Calculated properties

The (001) surface of Rh5CuIn6 (space group Pmmn) was studied in RPBE, where its DFT-RPBE adsorption energy E_ads of H equals -0.13 eV. CaHfO3 (space group R-3) was studied in DFT-LDA, where its bulk elastic modulus equals 150 GPa. RbCu2Ga3O6 (space group R-3m) was studied in r2SCAN meta-GGA (remark: with most of the surface rearranged), where its area fraction of the dominant facet family in the Wulff shape equals 71 %, its ECS flatness equals 1, its Wulff shape elongation equals 1.07 and its degree of sphericity of the equilibrium crystal habit equals 0.85. Within r2SCAN meta-GGA, Bi4Co6O19 (space group I23) is found to have a formation energy from the elements of -1.11 eV per atom. silver ditungstate (Ag2W2O7) (space group P-1) was studied in r2SCAN meta-GGA, where its D_calc equals 7.68 g/cm3, its E_compound − E_competing phases equals -7 meV per atom and its cohesive energy equals 5.52 eV per atom. Within HSE06 hybrid DFT, Cr2B9P13 (space group P3m1) is found to have a calculated energy gap of 0.87 eV. The (011) surface of OsInGaAl (space group Pmn21) was studied in r²SCAN+rVV10 (remark: may be polar), where its γ_surf equals 1.71 J m⁻². Ba3Lu2O6 (space group I4/mmm) was studied in r2SCAN meta-GGA, where its average volume per atom equals 18.0 Å³ per atom. Within r2SCAN meta-GGA, Ru3BeO (space group P3m1) is found to have an average volume per atom of 10.9 Å³ per atom. Within r²SCAN+rVV10, TiSn3O8 (space group P2/c) is found to have a D_calc of 6.49 g/cm3, an E_compound − E_competing phases of 16 meV per atom and a cohesive energy of 5.47 eV per atom. Sm2BeGa2O7 (space group P-421m) was studied in r2SCAN meta-GGA, where its shear modulus equals 59 GPa and its E equals 154 GPa. Within r²SCAN+rVV10, Ca2HgN2 (space group I4/mmm) is found to have a calculated energy gap of 0.00 eV.